First-principles data

[r2SCAN+rVV10] triclinic Hg(PF6)Br (#1): hole mass (at 2° from a) = 2.5 m_e, hole mass (at 2° from the normal to the ac plane) = 19 m_e
[r2SCAN+rVV10] rhombohedral K2HgGeCl6 (#146): hole mass (in the ab plane) = 0.68 m_e, hole mass (along c) = 0.66 m_e
[r2SCAN+rVV10] triclinic C24H36N10Ni (#2): hole mass (along a) = 3.4 m_e, hole mass (at 7° from the normal to the ac plane) = 23 m_e
[DFT-r2SCAN] tetragonal BaSrO2 (#123): hole mass (in the ab plane) = 0.67 m_e, hole mass (along c) = 13 m_e
[DFT-r2SCAN] monoclinic Pb2PtF8 (#12): hole mass (at 7° from [10−1]) = 1.5 m_e, hole mass (along b) = 2.2 m_e, hole mass (at 23° from the normal to the ab plane) = 3.1 m_e
[r2SCAN+U] monoclinic Na2FeAlO4 (#10): hole mass (along b) = 0.71 m_e
[DFT-r2SCAN] monoclinic Ca5MnS6 (#12): hole mass (at 12° from a) = 5.0 m_e, hole mass (along b) = 8.1 m_e, hole mass (at 12° from the normal to the ab plane) = 14 m_e
[DFT-r2SCAN] KTlSiF6 (P312): hole mass (in the ab plane) = 2.3 m_e, hole mass (along c) = 1.4 m_e
[r2SCAN+U] MnNbO3F (P21/m): hole mass (along b) = 5.3 m_e
[DFT-r2SCAN] tetragonal Cs2RbCa2F7 (#139): hole mass (in the ab plane) = 2.8 m_e
[r2SCAN+rVV10] monoclinic ZnHCl (#14): hole mass (along b) = 2.1 m_e, hole mass (at 16° from c) = 2.1 m_e, hole mass (at 16° from the normal to the bc plane) = 4.5 m_e
[r2SCAN+U] tetragonal BiCrSnO6 (#102): hole mass (in the ab plane) = 9.1 m_e, hole mass (along c) = 39 m_e
[DFT-r2SCAN] orthorhombic NaNpO2(OH)2 (#19): hole mass (along b) = 12 m_e, hole mass (along c) = 40 m_e
[r2SCAN+rVV10] monoclinic K2CeCl6 (#12): hole mass (along b) = 1.8 m_e, hole mass (at 3° from c) = 3.7 m_e, hole mass (at 3° from the normal to the bc plane) = 25 m_e
[r2SCAN+rVV10] triclinic copper(II) hexafluoroantimonate (#2): hole mass (along [1−10]) = 6.1 m_e
[r2SCAN+rVV10] K2BeTe2 (Ibam): hole mass (along c) = 0.94 m_e, hole mass (along b) = 4.0 m_e, hole mass (along a) = 6.1 m_e
[r2SCAN+rVV10] tetragonal Cs2PbBr2Cl4 (#139): hole mass (in the ab plane) = 2.6 m_e, hole mass (along c) = 1.2 m_e
[r2SCAN+rVV10] orthorhombic Cs2MgCl4 (#62): hole mass (along b) = 1.2 m_e, hole mass (along c) = 18 m_e, hole mass (along a) = 25 m_e
[r2SCAN+rVV10] rhombohedral La7RuBr12 (#148): hole mass (along c) = 3.4 m_e
[DFT-r2SCAN] monoclinic Sm5O4(SeO3)2Cl3 (#12): hole mass (along b) = 0.72 m_e, hole mass (along a) = 22 m_e
[DFT-r2SCAN] orthorhombic KZnAlF6 (#62): hole mass (along a) = 1.8 m_e
[r2SCAN+rVV10] triclinic C14H9Cl2NO5 (#2): hole mass (at 13° from [101]) = 3.1 m_e, hole mass (at 21° from the normal to the bc plane) = 8.2 m_e, hole mass (at 14° from the normal to the ac plane) = 31 m_e
[DFT-r2SCAN] RbCoNbSe3 (P21/m): hole mass (along b) = 0.95 m_e, hole mass (along [101]) = 14 m_e
[DFT-r2SCAN] tetragonal CaNd2S2F4 (#139): hole mass (in the ab plane) = 0.42 m_e